Simulation summary

Within HSE06, LiSbO3(11-20) surface [No. 148] (film thickness 7.8 Å) is found to have an electron affinity of 4.73 eV.

A neutral Sn_Ge center (site 2 of 4) in ordered Sn0.2Ge0.8Te [No. 8] (30-atom cell, chemical potentials of the pure elements) was studied in PET-OMat-S (machine-learned potential), where its defect formation energy equals -0.34 eV.

NiSnSb2(11-20) surface [No. 160] (film thickness 8.3 Å) was studied in LDA, where its mean distance to the nearest neighbour equals 2.535 Å, its distance between the film's outermost nuclei equals 7.749 Å and its shortest distance between two atoms equals 2.480 Å.

A (110) slab of GaSb (approximately 9 Å thick, with Bi on the outermost Sb sites) was studied in PBEsol, where its ionization potential equals 4.07 eV.

Within HSE06@PBE, an isolated sheet of ordered InSe0.75S0.25 [No. 8] (2-layer-thick film) is found to have a theoretical smallest direct gap of 1.833 eV.

Co2PtNi [No. 65] was studied in revPBE, where its density of states within about 0.4 eV of the Fermi level equals 1.139 states/eV per atom, its spin polarisation near the Fermi level equals -65.50 % and its largest spin moment on one atom equals 1.755 μB.

Within r2SCAN, a neutral v_Ge center in RuPd2NiGe2 [No. 115] (24-atom cell, chemical potentials of the pure elements) is found to have a defect formation energy of 2.85 eV.

Within PBE+D3(BJ), an isolated sheet of ZrAsBr [No. 156] (2-layer-thick film) is found to have a theoretical smallest direct gap of 1.085 eV.